{"compound": "Ca₃Zn₃Te₂O₁₂", "space_group": "No. 230", "system": "lithium substitutional on calcium (Li_Ca), in the growth regime where the defect forms most readily", "method": "r2SCAN with HSE06 band edges", "remark": "further charges may be stable", "formation energy with the Fermi level at midgap [eV]": 1.22}